[RPBE//rev-vdW-DF2] reaction NbBr5* + H* -> NbBr4* + HBr* on silicon-terminated NbSi2(10-12) precovered with 9.8 H/nm², surface cell area 1.53 nm² (remark: the barrier may be too high, as the path starts above the reactants' lowest state; the saddle has no imaginary mode on a rigid slab; the layer rearranges into a higher form than its reference, and a lower one may exist; the clean surface's value is doubtful): ΔETS relative to the clean surface (gas-phase reference for both) = 1.91 eV
[HSE06 hybrid DFT] a Si dangling bond (backed by one Ge, one O and one Si) with B in place of the Si near the interface of HfO2/SiO2 on Si0.5Ge0.5(001) strained to Si, 0.6 Å into the Si0.5Ge0.5 from interface 1, the upper (001) face of Si0.5Ge0.5 against SiO2 (remark: one site in one model; not checked against measurements): passivation reaction energy (negative if exothermic) exchanging atoms with α-rhombohedral B and Si (Fermi level at mid-gap of Si0.5Ge0.5) = -0.38 eV
[LAK on r2SCAN geometries] a-InGaZnO (In:Ga:Zn = 3:2:1), O atom (bonded to 2 In and 1 Ga; 3.44 Å from the defect) at an O vacancy (charge 0; the missing O was bonded to 1 In, 1 Ga and 1 Zn; nearest metals In at 1.8 Å, Ga at 2.5 Å, Zn at 2.6 Å, Zn at 2.7 Å and In at 3.3 Å) (remark: such values missed their lab check; a learned potential made the glass; it may ionize in a larger cell): C_Q (e²qQ/h) of ¹⁷O = 5.17 MHz
[PBEsol on r2SCAN+rVV10 geometries] wurtzite Al0.67Sc0.33N(0001) film sandwiched between two Pt(111) electrodes under short-circuit boundary conditions, 8 cation planes thick, ordered alloy with zigzag chains of the rarer cation, fcc Pt strained to fit the film, abrupt single-domain model, polarized from bottom to top, with one N moved from the film's outermost layer into the electrode at the bottom interface, one per 55 Å², neutral cell (remark: not checked against measurements; an electrode reconstructed): N transfer energy from the film into the electrode = 1.88 eV
[RPBE on r2SCAN geometries] palladium in place of an niobium atom in amorphous NbN, site-averaged (remark: not checked against measurements; a learned potential made the glass; sites were chosen for an easy hop of the host's atom): Eb(solute–V_Nb), neighbouring pair, positive for attraction = -0.27 eV
[r2SCAN+rVV10] one O2 molecule on free-standing monolayer h-BN with a four-atom hole (one N and its three neighbours) whose 6 rim atoms each carry one H, in its physisorption well: calculated Γ-point band gap (74-atom sheet supercell) = 1.31 eV
[rev-vdW-DF2] hydroxylated m-HfO2(-111) with 2.3 terminal and 2.3 bridging OH groups per nm², band of the antisymmetric Al-C stretch of CH2 bonded to Al and C (mixed with the bend of OH bonded to Al and Hf; one mode per cell) at the reacting site after the step O-H* + AlEt3 → O-AlEt2* + C2H6, cell area 1.3 nm² (remark: the product may have lower forms): avg. bond length (stretching bonds) = 1.995 Å
[rev-vdW-DF2] TaCl5 adsorbed on a silicon-terminated TaSi2(10-12) slab precovered with 7.9 chlorine atoms per nm², surface cell area 1.53 nm² (remark: this method missed its lab check on clean surfaces; the surface itself rearranges; the layer rearranges into a lower form than its reference; may include a further rebuilding of the surface): surface binding energy of the adsorbate, Eb (negative if bound) = -0.42 eV
[harmonic transition-state theory on r2SCAN+rVV10//rev-vdW-DF2] reaction Ru(cymene)(chd)* + O* → Ru(chd)* + cyclo[C(CH(CH3)2)CHCHC(CH3)(O)CHCH]* on Ru(10-15) precovered with 5.9 O per nm², 1.69 nm² cell, chd: 1,3-cyclohexadiene, cymene: p-cymene (remark: the same calculation in rev-vdW-DF2 missed its lab check on clean surfaces' barriers; the layer rearranges into a higher form than its reference, and a lower one may exist; an adsorbate's ring lies on the surface, and has nearly left its metal; an adsorbed state may be short-lived; it may split as it lands; the search may have missed a lower arrangement of the layer; an earlier saddle may be higher; may be too fast, as any rise to the separated fragments isn't counted): log10 k_fwd (s⁻¹ per site, unit coverages) at 200 °C = -11.0, log10 k_fwd (s⁻¹ per site, unit coverages) at 300 °C = -6.8, log10 k_fwd (s⁻¹ per site, unit coverages) at 400 °C = -3.9
[HSE06 hybrid DFT] diamond cubic Si (space group Fd-3m), Bi on Si's site next to S on Si's site, charge 0, spin 1/2, about Cs symmetry, nucleus: Si with 4 Si at 2.35 to 2.37 Å, 3.73 Å from the atom with the most spin, mean of 2 alike (remark: probably depends on the cell's size; the isotropic part lacks core polarization): A_iso(²⁹Si) = -19.2 MHz, ²⁹Si anisotropic HFCC A_aniso (A∥ = A_iso + 2A_aniso) = -0.94 MHz
[r2SCAN ΔSCF on HSE06 geometries] Al2O3 on InGaZnO4 (both amorphous), O atom (bonded to 3 Al at 1.76 to 1.86 Å; 3.8 Å from the defect's centre; 4.6 Å into the amorphous Al2O3 from the interface) at an O vacancy with added 2 F (charge 0; 2.3 Å into the amorphous Al2O3 from the interface) in a stack (remark: atoms' shifts narrowly missed their lab check; one small model of the interface): O 1s BE shift (reference: mean peak position inside the amorphous Al2O3, defect absent) = -0.10 eV
[r2SCAN with a full core hole] a-In-Zn-O (cation ratio In:Zn = 1:1), O atom (of a hydroxyl; neighbours In at 2.13 Å (which has 6 O), In at 2.24 Å (6 O); H at 0.975 Å; 0.98 Å from the defect) at interstitial H (charge +1; as a hydroxyl; nearest metals In at 2.6 Å, In at 2.6 Å, In at 2.8 Å, Zn at 2.9 Å and Zn at 3.1 Å) (remark: such values missed their lab check; a learned potential made the glass): ΔE_onset (O K-edge XAS, relative to the same atom without the defect) = 1.83 eV, O K-edge XANES centroid shift (same atom, with defect minus without) = 0.74 eV
[r2SCAN+rVV10] silver (111) surface, bare before adsorption, with 27.8 × 10¹⁴ O atoms/cm² adsorbed, 0.86 nm² surface cell (remark: a rebuilt layer, which a real surface needn't reach; the slab may be too thin): initial-state mean Bader charge of the surface silver atoms that go on to bond 2 added O = 0.01 e, mean net atomic charge (Bader) after modification, surface Ag with 2 added O neighbors = 0.47 e, mean Ag–Ag back-bond length before modification, for back bonds that stay intact, surface Ag bonded to 2 of the added O = 2.881 Å, avg. Ag-Ag back bond length, modified surface, intact bonds, surface Ag with 2 added O = 3.053 Å
[transition-state theory with Eckart tunneling on ωB97M-V//ωB97X-D3(BJ)] the gas-phase protolysis Pt(CH3)(NH2)(CO)2 + NH3 → Pt(NH2)2(CO)2 + CH4 (remark: this method missed its lab check on rates): log10 of the reaction efficiency k/k_coll at 100 °C in the high-pressure limit = -33.7, log10 of the reaction efficiency k/k_coll at 200 °C in the high-pressure limit = -27.7, log10 of the reaction efficiency k/k_coll at 300 °C in the high-pressure limit = -23.7, log10 of the reaction efficiency k/k_coll at 400 °C in the high-pressure limit = -20.8
[r2SCAN+rVV10] layered hexagonal AlN co-doped with 4.17 cat% B and 4.17 cat% Y, held flat, zero stress, one Al44B2Y2N48 special quasirandom structure (SQS): average volume per cation = 19.81 Å^3, c/a ratio = 1.295
[HSE06 hybrid DFT] ZrO2:(Sr,Nb) in the polar Pca2₁ phase, on 3.12% and 6.25% of cation sites respectively, zero stress, one Zr29Nb2SrO64 special quasirandom structure (SQS) (remark: not checked against measurements): a lattice parameter = 5.280 Å, unit-cell parameter b = 5.062 Å, unit-cell dimension along the c axis = 5.093 Å